{"formula": "EuAlSiH", "sg": "P3m1", "xc": "r2SCAN", "volumetric mass density [g/cm³]": 4.91, "formation energy with respect to competing phases [meV per atom]": -59, "E_coh [eV atom⁻¹]": 3.76, "density of states at the Fermi level [per eV per atom]": 0.04}
{"formula": "LiInO2", "sg": "I41/amd", "xc": "r2SCAN+rVV10", "atomic volume [A^3/atom]": 10.7}
{"formula": "MoC on 1.8 nm HfO2 and 0.7 nm SiO2, cap plane with 2 Al", "xc": "VASP (PBE)", "threshold voltage V_th [V]": 0.0693, "log₁₀ J_g [A/cm²]": -2.89, "areal carrier density in the channel [10¹²/cm²]": 9.91, "effective work function φ_eff [eV]": 4.27}
{"formula": "Ni3Ga4Ge3", "sg": "Im-3m", "xc": "r2SCAN", "magnetization M [Bohr magnetons per atom]": 0.00}